- interstitially incorporated Sb in amorphous Ru50Zr50, relaxed from the largest voids, mean over sites: r²SCAN (remark: this method missed its lab check; a learned potential made the glass; single hops understate the barrier to diffusion) barrier of the easiest single hop 1.21 eV
- (100) surface of copper, initially bare, with 3.9 chlorine atoms added per square nanometer, recoil ejection of Cu from the surface, kick along the outward normal to the Cu atom, which has 8 Cu-Cu and 1 Cu-Cl bonds to the surface and lies 1.69 Å below the highest atom, 1.01 nm² cell at 0 K: r²SCAN+rVV10 on r²SCAN geometries (remark: the same calculation in r2SCAN missed its lab check on differences between elements' cohesive energies) frozen-atom removal energy (to take neutral Cu far away with every atom frozen) 4.67 eV
- non-crystalline In–Ga–Zn oxide with [In]:[Ga]:[Zn] = 1:2:1, In atom (bonded to 6 O at 2.18 to 2.39 Å), defect-free, quenched sample 8: LAK on r²SCAN geometries (remark: such values missed their lab check, which had only other elements; a learned potential made the glass; the sign means little, as η is near 1) quadrupole coupling C_Q of ¹¹⁵In -137 MHz
- beta-Ga2O3 [C2/m], C on O's site next to Si on Ga's site, charge -1, at a 4-fold site of O and a 4-fold site of Ga, Cs symmetry, atom: the defect's C, with 1 Si and 3 Ga as neighbours: r²SCAN on-site force constant (stiffest axis, with all other atoms held) 38.2 eV/Å², on-site force constant (middle axis, with all other atoms held) 20.9 eV/Å², on-site force constant (softest axis, with all other atoms held) 17.2 eV/Å²